Task: estimate the PBEsol on HSE06 geometries result for an O vacancy with added N (charge +2; spin moment 1 μB; 2.5 Å into the amorphous Al2O3 from the interface; nearest its centre are N at 0.0 Å, O at 1.3 Å and Al at 1.9 Å) in a stack of amorphous Al2O3 on amorphous InGaZnO4 (remark: atoms' shifts narrowly missed their lab check; one small model of the interface; includes a wider rearrangement of the stack; atoms move off their sites).
Answer: defect-induced O 1s BE shift in the initial-state approximation (one atom, 1.3 Å from the defect center) 2.93 eV, initial-state ΔBE(Al 2p) due to the defect (single atom, lower ΔBE of 2 site types 1.9 Å from defect center) -0.22 eV, initial-state Al 2p BE shift due to the defect for the atom with the higher of 2 distinct values 1.9 Å from its center 0.53 eV, defect-induced O 1s BE shift in the initial-state approximation (one atom, 2.6 Å from the defect center) -0.01 eV, change in O 1s binding energy on introducing the defect (initial-state model, 2-atom average at 2.7 Å from the defect centre) 0.41 eV and defect-induced Al 2p BE shift in the initial-state approximation (one atom, 2.7 Å from the defect center) 0.44 eV

Q: What does r2SCAN meta-GGA give for silicon impurity atoms dissolved in tantalum mononitride (TaN) (P-6m2) (chemical potentials bounded by the elemental phases or spontaneous vacancy formation, competing compounds not considered) (remark: this method missed its lab check; this route is in doubt)?
A: The equilibrium activation energy for diffusion by the Ta vacancy mechanism, relative to its most stable site (Ta-rich limit) is 6.98 eV and the Q (V_Ta mechanism, equilibrium, N-rich, from the most stable site) is 3.57 eV.

Q: What does HSE06 on r²SCAN geometries give for an O atom (bonded to 2 In and 1 Ga at 1.86 to 2.21 Å) in amorphous 5:1:6 indium-gallium-zinc oxide (quenched sample no. 3, free of defects) (remark: such values missed their lab check; a learned potential made the glass)?
A: The ¹⁷O quadrupole coupling C_Q (eQV_zz/h) is 2.97 MHz.

Task: estimate the optB88-vdW//rev-vdW-DF2 result for NO adspecies on the Si termination of tetragonal WSi2(112) (remark: the same calculation in rev-vdW-DF2 missed its lab check on binding energies; the surface itself rearranges).
Answer: harmonic ΔG_ads at 200 °C, 10 Pa -1.43 eV, harmonic ΔG_ads at 300 °C, 10 Pa -1.16 eV and harmonic ΔG_ads at 400 °C, 10 Pa -0.90 eV

Task: estimate the CCSD(T)//ωB97X-D3(BJ) result for the silyl-transfer reaction SiH(CH3)3 + Si2H6 → CH3Si(CH3)2SiH3 + SiH4 in the gas phase (remark: not checked against measurements).
Answer: Δ_rH(298 K) 2.6 kJ/mol

Task: estimate the RPBE ΔSCF on r²SCAN+rVV10 geometries result for a C atom (in C4H10AlO; bonded to H, O and 2 C) of reacted AlMe2(OiPr) (split into C4H10AlO (on Al and Ru) and CH3 (on Ru)) on pristine RuAl(110) (at a coverage of 1.00/nm²) (remark: its lab check passed, but had no case like this; other products may be lower).
Answer: binding energy E_b of the carbon 1s level with respect to the Fermi energy after calibration to one experimental line 286.58 eV

Task: estimate the DFT (PBEsol) result for S at the Cu(111)/Ta-terminated rock-salt TaN(111) coincidence interface (one solute atom per 0.72 nm², with TaN strained -2.3% and -2.3% to fit a 13:9 surface-cell match at 13.9° rotation) (remark: the same calculation in r2SCAN missed its lab check; an idealized interface, with no sites tried inside the TaN; the partner has distorted; the conductor would break within itself first).
Answer: effect of solute on work of separation, per solute atom, Rice-Wang (positive = cohesion-enhancing, negative = embrittling), Cu-side fracture surface carrying the solute -0.85 eV

Q: What does HSE06 hybrid DFT give for V_O with 2 added F near the a-Al2O3/a-InGaZn4O7 interface (distance from interface 1 into the amorphous InGaZn4O7: 6.4 Å) (remark: one site in one model; a lower structure may be missing; not checked against measurements)?
A: The E_b relative to 2 free F atoms (positive if bound), E_F at the VBM of a-InGaZn4O7 is 4.81 eV and the energy released on binding 2 free F atoms, for E_F at mid-gap of amorphous InGaZn4O7 is 7.29 eV.

Task: estimate the rev-vdW-DF2 result for RhCp(CO)2 adsorbed on Al/Rh-terminated RhAl(110).
Answer: adsorption-induced change in zero-point energy -0.01 eV, q_ads (Bader) -0.61 e, ΔΦ upon adsorption (1 adsorbate per 1.77 nm²) -0.39 eV and upper end of the adsorbate's harmonic vibrational spectrum 3161 1/cm

Task: estimate the transition-state theory on rev-vdW-DF2//r²SCAN+rVV10 result for tetrakis(tert-butoxo)hafnium adsorbed on a full inhibitor layer of aniline (bound by aniline → C6H6N* + ½ H2; 1.9 per nm²) on Ru (0001), bare (at a gas pressure of 10 Pa, in a 1.57 nm² simulation cell) (remark: not checked against measurements; with estimated vibrations).
Answer: log₁₀ of the equilibrium fractional surface coverage of the undissociated molecule at 250 °C, reactions excluded -8.4

Task: estimate the DFT-LDA result for wurtzite GaN co-doped with Li (12.5% of cation sites) and Zr (25% of cation sites) (unstressed single-domain crystal, disorder represented by a single Ga30Zr12Li6N48 quasirandom cell) (remark: the same calculation in r2SCAN+rVV10 missed its lab check).
Answer: piezoelectric modulus d33 28.0 pm/V, piezoelectric modulus d31 -9.8 pm/V, piezoelectric modulus d15 -3.4 pm/V and effective d33,f of a film clamped by its substrate, along c 16.04 pm/V

Task: estimate the LAK on r²SCAN geometries result for an O atom (bonded to 2 Ga and 1 Zn; 3.31 Å from the defect) at interstitial H (charge +1; as a hydroxyl; nearest metals Zn at 2.4 Å, Zn at 2.5 Å, In at 2.6 Å, Ga at 2.6 Å and In at 2.7 Å) in amorphous 1:3:2 indium-gallium-zinc oxide (remark: such values missed their lab check; a learned potential made the glass).
Answer: ¹⁷O quadrupole coupling C_Q (eQV_zz/h) 5.40 MHz

Q: What does r2SCAN meta-GGA give for an O atom (bonded to 2 Ga and 1 Zn; to 2 Ga and 2 Zn without the defect; 3.54 Å from the defect) at an O vacancy (charge +2; the missing O was bonded to 1 In and 2 Zn; nearest metals Zn at 2.6 Å, Zn at 2.7 Å, In at 3.1 Å, Zn at 3.5 Å and Ga at 3.6 Å) in InGaZnO4 quenched into the amorphous state at 270 K ps⁻¹ (remark: such values missed their lab check; a learned potential made the glass; includes a lasting rearrangement of the glass)?
A: The ¹⁷O quadrupole coupling C_Q (eQV_zz/h) is 4.84 MHz and the EFG asymmetry parameter η is 0.83.

Task: estimate the rev-vdW-DF2 result for the band of the bend of OH bonded to Si (mixed with the Si-O stretch of OH bonded to Si; motion of the slab's own bonds; the higher in wavenumber of 2 such; 4 modes per cell) at the reacting site before the step O-H* + SiPh(OMe)3 → O-SiPh(OMe)2* + MeOH on α-cristobalite SiO2(101) surface with 4.9 single silanol groups per nm² (simulation cell of 1.6 nm²) (remark: not checked against measurements).
Answer: IR band intensity per simulation cell (electric field along the surface normal) 89 km/mol

Q: What does HSE06 ΔSCF on r²SCAN+rVV10 geometries give for a Cl atom (bonded to Zr, and to Al of the surface; one of 4 alike) of intact adsorbed ZrCl4 on pristine AlN(10-10) (at a coverage of 1.08/nm²) (remark: not checked against measurements)?
A: The ΔE_B(Cl 2p3/2) relative to Zr-bonded Cl in ZrCl4 gas is -1.64 eV.

Task: estimate the RPBE on rescaled rev-vdW-DF2 geometries result for substitutional P at the Si site 0.3 Å below the Ni/Si-terminated NiSi(111) surface (axis convention b < a < c) (remark: the same calculation in rev-vdW-DF2 missed its lab check on pure metals).
Answer: substitution energy of P for Si (P referenced to gas-phase PH3 minus 3/2 H2, Si to solid Si) -0.15 eV and segregation energy ΔE_seg referenced to a like site 4.9 Å beneath the surface (negative values favour this site) -0.48 eV

Q: What does DD-RSH-CAM give for Hf_{As} in monoclinic arsenic(III) selenide (4e position, CN = 3 (Se), average neighbour distance 2.42 Å)?
A: The d_NN(Hf–Se) at q = -2 is 2.51 Å, the Δr(Hf) from the lattice site, q = -2 is 0.84 Å, the d_NN(Hf–Se) at q = -3 is 2.49 Å and the Δr(Hf) from the lattice site, q = -3 is 0.84 Å.

Task: estimate the HSE06 hybrid DFT result for a Ge DB with three Ge back bonds near the nitrided-GeO2/Ge(001) interface (0.9 Å into the Ge from interface 1, total charge 0, reaction: Ge• + H2 → Ge-H + H) (remark: one path at one site in one model; the released atom ends up bonded, not free; not checked against measurements).
Answer: energy of the reaction-path starting point relative to the neutral dangling bond and H2 at infinite separation 0.33 eV, relative energy of the transition state (zero: separated neutral dangling bond and H2 gas molecule) 1.29 eV and reaction energy at infinite separation of reactants and products 1.50 eV

Task: estimate the DFT (PBEsol) result for zinc blende GaN with Mg on 12.5% of the cation sites and Hf on 12.5% of the cation sites (stress-free, one quasi-random Ga36Mg6Hf6N48 cell) (remark: not checked against measurements).
Answer: E − E_wz 12.9 meV per formula unit

Q: What does r²SCAN+rVV10 give for one Ar atom in glassy Si4O5N2 (diffusion bottleneck of a single cell, in an Si6N3O3 ring, centered 2.01 Å from the closest atom of the guest-free glass, closest contact d(Ar–O) = 2.62 Å) (remark: a learned potential made the glass)?
A: The hop length is 6.0 Å, the largest net atomic displacement in the glass network on barrier crossing is 0.5 Å, the single-jump E_a from the less stable side (coarser settings) is 0.95 eV and the saddle-point energy of that single hop relative to its lower-energy endpoint (lower-precision settings) is 1.43 eV.

Task: estimate the ωB97X-D3(BJ) result for gaseous Ta(SH)4⁻ (singlet, anion of: tetrakis(sulfanyl)tantalum) (remark: a ground state's spin is unsure).
Answer: Hirshfeld charge of the tantalum atom 0.20 e, least positive Hirshfeld charge on one sulfanyl ligand -0.32 e and most positive Hirshfeld charge on one sulfanyl ligand -0.29 e

Task: estimate the HSE06 hybrid DFT result for Ir_{i} in monoclinic hafnium dioxide (lowest formation energy configuration for each q) (remark: not checked against measurements).
Answer: V_rel (q = +1, E_F = VBM) 11.3 Å³, trace of the relaxation volume tensor for q = +1, E_F at the CBM 11.3 Å³, strain derivative of the defect formation energy, dE_f/dε, for biaxial tension in the (001) plane, q = +1, E_F at the VBM -253 meV/% and strain coefficient of the formation energy for uniaxial stress along [100], tension positive, charge state q = +1, E_F = VBM -158 meV/%

Task: estimate the rev-vdW-DF2 result for the reaction SiH3OH* → SiH2OH* + H* on Mo(111) (remark: not checked against measurements).
Answer: ΔE_rxn (species adsorbed separately) -1.52 eV

Task: estimate the r²SCAN+rVV10 result for HCl-modified GaN(0001) (1.9 HCl adsorbed per nm², top Ga initially 75% OH-capped and 25% H2O-capped) (cell area 1.05 nm²) (remark: a rebuilt layer, which a real surface needn't reach; the polar slab has an unscreened field; the starting surface has a lower form).
Answer: vacuum potential energy step change from the unmodified surface, relative to the deep-slab potential 0.59 eV

Q: What does scalar-relativistic r²SCAN give for an isolated Be⁰–Pd⁰ atom pair (unrestricted formalism, lowest electronic state obtained)?
A: The number of excess majority-spin electrons at a distance of 0.4 Å is 0.00, the number of excess majority-spin electrons at a distance of 0.45 Å is 0.00, the number of excess majority-spin electrons at a distance of 0.5 Å is 0.00, the number of excess majority-spin electrons at a distance of 0.6 Å is 0.00, the number of excess majority-spin electrons at a distance of 0.7 Å is 0.00 and the number of excess majority-spin electrons at a distance of 0.8 Å is 0.00.

Q: What does r²SCAN ΔSCF give for an O atom (bonded to 3 Al at 1.89 to 2.05 Å and 1 Ti at 2.21 Å; 2.3 Å from the defect's centre; 2.1 Å into the amorphous Al2O3 from the electrode's outer plane) at an O vacancy (3.9 Å into the amorphous Al2O3 from the electrode's outer plane) in a stack of TiN(001)/a-Al2O3/TiN(001) stack with 5.2 extra O atoms per nm² (remark: atoms' shifts narrowly missed their lab check; one small model of the interface; the stack has a lower, rebuilt form; the shift's zero is unsure by a few tenths of an eV)?
A: The O 1s BE shift (reference: mean peak position in defect-free amorphous Al2O3, 3–5.5 Å from the metal) is -0.11 eV.

Q: What does r2SCAN meta-GGA give for Ir_{Zr} in polar orthorhombic zirconium oxide (remark: the spin is unsure)?
A: The unpaired electron number in the q = +3 state is 2, the unpaired electron number in the q = +2 state is 3, the unpaired electron number in the q = +1 state is 2, the unpaired electron number in the q = 0 state is 1, the unpaired electron number in the q = -1 state is 0.0 and the unpaired electron number in the q = -3 state is 0.0.

Task: estimate the rev-vdW-DF2 result for Mo(CO)3* → Mo(CO)2* + CO* on Si-terminated Mo3Si(110) (remark: this method missed its lab check; an earlier saddle may be higher).
Answer: energy barrier for the surface reaction from the adsorbed initial state 0.51 eV

Task: estimate the scalar-relativistic r²SCAN result for an isolated Mg⁰–As⁰ atom pair (unrestricted formalism, lowest electronic state obtained).
Answer: number of excess majority-spin electrons at a distance of 1.1 Å 1, number of excess majority-spin electrons at a distance of 1.2 Å 1, number of excess majority-spin electrons at a distance of 1.3 Å 1, number of excess majority-spin electrons at a distance of 1.4 Å 1, number of excess majority-spin electrons at a distance of 1.5 Å 1 and number of excess majority-spin electrons at a distance of 1.6 Å 1

Task: estimate the ωB97M-V/SMD//B3LYP-D4 result for silicon nitride Si-N scission by OH⁻ with N(CH3)4⁺ (aqueous, cluster model Si(OH)3-NHSiH3) (extra explicit H2O: 3, etchant: 1 mol/L, preassociated, mechanism: associative) (remark: this method missed its lab check; in ωB97M-V/SMD it lies below a neighboring minimum, so is no barrier from that side).
Answer: ΔG(isolated reactants → TS3) at 25 °C with Si-N bond breaking and H transfer in TS3 24.4 kJ/mol

Q: What does transition-state theory on HSE06-D3(BJ)//r²SCAN+rVV10 give for HfCl4 adsorbed on a full inhibitor layer of aniline (bound by aniline + OH* → C6H6N* + H2O; 4.2 per nm²) on OH-covered Cu2O(100) (5.6 bridging OH per nm²), a model for native Cu oxide (at a gas pressure of 10 Pa, in a 1.43 nm² simulation cell) (remark: not checked against measurements; the adsorbed precursor has a lower state, perhaps behind a barrier; with estimated vibrations)?
A: The log₁₀ of the equilibrium fractional surface coverage of the undissociated molecule at 250 °C, reactions excluded is -8.2.

Q: What does G₀W₀@r²SCAN + r²SCAN relaxation energies give for Au_{Hf} in HZO (HfZrO4) (P-1) (alloy with ordered site occupancies) (remark: spin-orbit coupling matters here, and is left out; less sure for a partly filled d or f shell; a charge may not be stable; the host's gap may be too narrow; not converged with the cell's size; not checked against measurements)?
A: The (-2/-1) CTL above the VBM is 3.26 eV and the (-3/-2) CTL above the VBM is 3.30 eV.